First-principles data

* elementary step O2* → 2O* on Rh(211) in the presence of 1.7 acac* per nm², 1.78 nm² cell, acac: acetylacetonate: harmonic transition-state theory on rev-vdW-DF2 (remark: this method missed its lab check on clean surfaces' barriers; an adsorbed state may be short-lived) log10 of the forward rate constant in s⁻¹ (200 °C) 11.3, log10 of the forward rate constant in s⁻¹ (300 °C) 11.6, log10 of the forward rate constant in s⁻¹ (400 °C) 11.8
* reaction AlH3(N(CH3)3)* → AlH3* + N(CH3)3* on Ru(0001) precovered with 1.3 hfac per nm², 1.59 nm² cell, hfac: hexafluoroacetylacetonate: harmonic transition-state theory on rev-vdW-DF2 (remark: this method missed its lab check on clean surfaces' barriers; it may split as it lands; may be too fast, as any rise to the separated fragments isn't counted) log10 of the forward rate constant in s⁻¹ (200 °C) -6.5, log10 of the forward rate constant in s⁻¹ (300 °C) -3.2, log10 of the forward rate constant in s⁻¹ (400 °C) -0.8
* CH3CH(CH3)OH* → CH3CH(CH2)OH* + H* on Mo(110) precovered with 10.7 F/nm², slab area 1.12 × 10⁻¹⁴ cm² per cell: harmonic transition-state theory on RPBE//rev-vdW-DF2 (remark: the layer has a lower arrangement that the search missed; the layer rearranges into a higher form than its reference, and a lower one may exist; may be too fast, as any rise to the separated fragments isn't counted) log10 of the forward rate constant in s⁻¹ (200 °C) -3.8, log10 of the forward rate constant in s⁻¹ (300 °C) -1.0, log10 of the forward rate constant in s⁻¹ (400 °C) 0.9
* hydrogen loss from adsorbed CH3OH (CH3OH* → CH2OH* + H*) on the Ir(111) slab carrying 1.9 preadsorbed C5H4Me groups per nm², slab area 1.61 × 10⁻¹⁴ cm² per cell: harmonic transition-state theory on RPBE//rev-vdW-DF2 log10 of the forward rate constant in s⁻¹ (200 °C) 0.6, log10 of the forward rate constant in s⁻¹ (300 °C) 2.5, log10 of the forward rate constant in s⁻¹ (400 °C) 3.8, log10 of the backward rate constant in s⁻¹ (300 °C, per site at unit coverages) 6.7